At the a fit to the RPA's screening (on r2SCAN's bands) level, Ag2InAlSe4 (space group I-4, #82) shows an inverse range of the screening of 1.19 Å⁻¹. At the a fit to the RPA's screening (on r2SCAN's bands) level, AlBO3 (space group C2/c, #15) shows an inverse range of the screening of 1.58 Å⁻¹. According to a fit to the RPA's screening (on r2SCAN's bands), Cd4InGaAs2S4 (space group Cm, #8) has an inverse range of the screening of 1.20 Å⁻¹. According to a fit to the RPA's screening (on r2SCAN's bands), K3TeSeSCl (space group Pm, #6) has an inverse range of the screening of 1.18 Å⁻¹. According to a fit to the RPA's screening (on r2SCAN's bands), BeAl4S7 (space group C2, #5) has an inverse range of the screening of 1.25 Å⁻¹. At the a fit to the RPA's screening (on r2SCAN's bands) level, Cd2ZnSe2S (space group Cmc21, #36) shows an inverse range of the screening of 1.21 Å⁻¹. At the a fit to the RPA's screening (on r2SCAN's bands) level, BP (space group P63mc, #186) shows an inverse range of the screening of 1.41 Å⁻¹. At the a fit to the RPA's screening (on r2SCAN's bands) level, HP-Bi2O3 (space group P31c) shows an inverse range of the screening of 1.31 Å⁻¹. According to a fit to the RPA's screening (on r2SCAN's bands), ordered In0.75Al0.25N (space group Cm, #8) has an inverse range of the screening of 1.34 Å⁻¹. At the a fit to the RPA's screening (on r2SCAN's bands) level, GaBO3 (space group P21, #4) shows an inverse range of the screening of 1.45 Å⁻¹. At the a fit to the RPA's screening (on r2SCAN's bands) level, Si2(CN2)N2 (space group Aea2, #41) shows an inverse range of the screening of 1.30 Å⁻¹. According to a fit to the RPA's screening (on r2SCAN's bands), Tl2AgAl3Si3O12 (space group P3, #143) has an inverse range of the screening of 1.30 Å⁻¹. According to a fit to the RPA's screening (on r2SCAN's bands), ordered Ga0.5Al0.5Sb (space group P-4m2, #115) has an inverse range of the screening of 1.13 Å⁻¹. At the a fit to the RPA's screening (on r2SCAN's bands) level, cristobalite-type BAsO4 shows an inverse range of the screening of 1.41 Å⁻¹. At the a fit to the RPA's screening (on r2SCAN's bands) level, BiAuO3 (space group Pbcm, #57) shows an inverse range of the screening of 1.33 Å⁻¹. According to a fit to the RPA's screening (on r2SCAN's bands), CsGeTe2 (space group P21/c, #14) has an inverse range of the screening of 1.07 Å⁻¹.